Computed values

Pt3NbS8 (P-3m1, trigonal), under biaxial strain of +3.6% in the (0001) plane, other dimensions fixed; v2-sregTM; D(E) averaged from about 0.4 eV below to about 0.4 eV above EF: 0.228 states/eV per atom
Pt2SnSeS2 (C2/m, monoclinic); optB88-vdW; D(E) averaged from about 0.4 eV below to about 0.4 eV above EF: 0.318 states/eV per atom
CuLa4O7 (C2/m, monoclinic); GGA-PBEsol; D(E) averaged from about 0.4 eV below to about 0.4 eV above EF: 0.062 states/eV per atom
Ag4Co3IrTe8 (R-3m), -1% biaxial strain in the (0001) plane; r2SCAN+SOC; D(E) averaged from about 0.4 eV below to about 0.4 eV above EF: 0.323 states/eV per atom
RuW5Ti6 (Immm, orthorhombic); HSE; D(E) averaged from about 0.4 eV below to about 0.4 eV above EF: 1.022 states/eV per atom
ZnAuAs (P-43m, cubic); r2SCAN+D4 (remark: doubtful); D(E) averaged from about 0.4 eV below to about 0.4 eV above EF: 0.415 states/eV per atom
Al8Au2PdZnY4 (Cm, monoclinic), +3% uniaxial deformation along [001]; GGA-PBEsol; D(E) averaged from about 0.4 eV below to about 0.4 eV above EF: 0.381 states/eV per atom; strain-induced change in total energy: 7.501 meV/atom; applied uniaxial stress (σ > 0 for tension): 4.170 GPa
AgPtB2F8 (P-3m1, trigonal); GGA-PBEsol; D(E) averaged from about 0.4 eV below to about 0.4 eV above EF: 0.561 states/eV per atom